CuNi2Ru in P4/mmm, no. 123, (110) face, 5.4 Å thin film by PBEsol → work function 5.0 eV